Simulation summary

[r²SCAN+rVV10] Cs2OsI2Cl4 in I4/mmm, No. 139: distance to the next valence band of its spin = 0.34 eV
[r²SCAN] Y2CuP2O in C2/m, No. 12: volume = 17 Å³/atom
[r²SCAN + spin-orbit coupling] potassium strontium bismuth oxide (K3Sr2BiO6) in C2/m, No. 12: r2SCAN gap with the coupling = 2.10 eV
[r²SCAN+rVV10] cesium thallium mercury bromide (CsTlHgBr6) in P312, No. 149: energy of formation = -0.9 eV/atom
[r²SCAN] La3Mg3PtAu2 intermetallic in P-62m, No. 189: states at the Fermi level = 0.82 per eV per atom
[r²SCAN+rVV10] Tl3Y3UTe8 in R-3m: other spins edge below the valence band top = 0.15 eV, other spins edge above the conduction band bottom = 0.87 eV
[r²SCAN+rVV10] SrY4Se5 in C2/m: wavelength (dip in reflectance) = 420 nm, reflectance (dip in reflectance) = 6 %
[r²SCAN+rVV10] potassium cadmium scandium chloride (KCdScCl6) in P-31c, No. 163: hole mass (in the ab plane) = 6.9 m_e, hole mass (along c) = 30 m_e
[r²SCAN] Ca5MgGa4 intermetallic in P4/mmm, No. 123: plasma frequency = 5.26 eV, rms Fermi velocity = 7.50 ×10⁵ m/s, resistivity times mean free path = 14.1 ×10⁻¹⁶ Ω m², lowest plasma frequency = 4.63 eV, highest plasma frequency = 5.55 eV, resistivity times mean free path along best axis = 13.0 ×10⁻¹⁶ Ω m²
[r²SCAN] GdTc2P2 in I4/mmm: absorption of a small sphere in water (400 to 700 nm) = 15 μm²/μm³, absorption of a small sphere in water (700 to 1350 nm) = 8.1 μm²/μm³
[r²SCAN+rVV10] Sr2Ca4Bi3F2 in I4/mmm: resistivity times mean free path along worst axis = 191 ×10⁻¹⁶ Ω m²
[HSE06] RhSbS3 in Pnma, No. 62: calculated band gap = 1.2 eV
[r²SCAN] FeRh4ZnAl2 in P4/mmm: mean Bader charge (Fe) = 0.75 e, mean Bader charge (Rh) = -1.30 e, mean Bader charge (Zn) = 0.46 e, mean Bader charge (Al) = 2.00 e
[r²SCAN+rVV10] C7H4AgNO2S2 in P21/c: mean Bader basin volume (Ag) = 22.3 Å³, mean Bader basin volume (C) = 10.2 Å³, mean Bader basin volume (O) = 18.0 Å³, mean Bader basin volume (N) = 13.1 Å³, mean Bader basin volume (H) = 6.3 Å³, mean Bader basin volume (S) = 15.7 Å³
[r²SCAN] iridium platinum germanide (Ir3PtGe4) in Pm, No. 6: states at the Fermi level = 0.32 per eV per atom
[r²SCAN] titanium zinc nitride (Ti3ZnN) in Cmcm, No. 63: energy of formation = -1.0 eV/atom
[r²SCAN] FeCu6Zn5 intermetallic in Cmmm, No. 65: magnetisation = 0.25 T, spin polarisation at Fermi level = -29 %
[r²SCAN] Mg4InGa intermetallic in P4/mmm, No. 123: unscreened plasma energy of free electrons = 5.39 eV, least unscreened plasma energy over polarisations = 5.00 eV, lowest plasmon = 1.69 eV, width of clear window above plasmon = 0.00 eV, sunlight absorbed by an opaque piece = 36 %, daylight through a 10 nm film = 16 %
[r²SCAN] Hf2ZrAuN in P4/mmm: interband ε2 (3 eV) = 17, interband ε2 (5 eV) = 7.3
[r²SCAN+rVV10] rubidium silver niobium selenide (Rb2AgNbSe4) in Fddd, No. 70: bulk modulus = 20 GPa
[r²SCAN+rVV10] calcium copper scandium telluride (CaCuScTe3) in P21/m, No. 11: volume = 27 Å³/atom
[r²SCAN] Ti2WGa2 in P4/mbm: states at the Fermi level per eV per atom of its element (Ti 3d) = 0.80, states at the Fermi level per eV per atom of its element (W 5d) = 0.83, states at the Fermi level per eV per atom of its element (Ga 4s) = 0.002, states at the Fermi level per eV per atom of its element (Ga 4p) = 0.10
[r²SCAN+rVV10] Ca2Mn2Si2C in I4/mmm, No. 139: wavelength (dip in reflectance) = 410 nm, reflectance (dip in reflectance) = 42 %
[r²SCAN+rVV10] CaPb3I2Br6 in C2/m, No. 12: energy of formation = -1.2 eV/atom